DFT results

Crystal, Case, Theory, Remark, Minimum bond distance r_min(Zr–O) [Å], d_max(Zr–O) [Å], Bond distance R(Zr–H) [Å]
monoclinic ZrO2(-111) hydroxylated to 4.5 bridged OH groups/nm², "surface Zr atom (bonded to 6 O and H; 1.3 Å below the adsorbate-free surface's top heavy atom) beside intact adsorbed SiH2Cl2, coverage = 0.75/nm2", r²SCAN+rVV10, "at best metastable, as a reacted form is lower; a bond of the surface opens", 2.03, 2.31, 2.18